Calculated properties

With DFT (PBEsol), we obtain for a Sr dopant on a Ca site in hexagonal CaPt5 in P6/mmm (1-in-6 replacement) (remark: doubtful) a substitution energy of 0.0 eV. Calculations on a Br dopant on a Se site (site 1 of 4) in trigonal In3GaSe4 in P3m1 (1-in-16 replacement) with PBEsol+D3 (remark: doubtful: it includes the strain energy of another functional's geometry) yield a substitution energy of 0.0 eV.